DFT results

| Compound | Symmetry | System | Functional | Result |
|---|---|---|---|---|
| MoPt2-type Pt2V | - | (010) in-plane biaxial strain of -1.5% | HSE06 hybrid DFT | theoretical E_gap 0.0 eV |
| AlPd2Ta | #123 | (001) in-plane biaxial strain of +1% | DFT-LDA | D(E) averaged from about 0.2 eV below to about 0.2 eV above EF 0.605 states/eV per atom; average vF 5.368 10⁵ m/s; strain energy 1.660 meV atom⁻¹; average in-plane stress (tensile positive) 1.988 GPa |
| AuCu2Mg | #123 | in the unit cell of AuAgCu2 | DFT (PBEsol) | ρλ figure of merit for basal-plane transport 8.013 10⁻¹⁶ Ω m²; c-axis resistivity scaling figure of merit (ρ0λ) 8.225 10⁻¹⁶ Ω m² |
| Ba2O6SeSr | #225 | - | GW (G0W0@r2SCAN) | theoretical minimum vertical band gap 5.122 eV |